Calculated properties

LAK on r2SCAN geometries predicts that a Zn atom (bonded to 4 O at 1.89 to 2.07 Å) in a-InGaZnO₄ (cooling rate 270 K/ps) (non-defective cell, melt-quench realization 2) (remark: such values missed their lab check; a learned potential made the glass) has a C_Q (e²qQ/h) of ⁶⁷Zn of 29.2 MHz.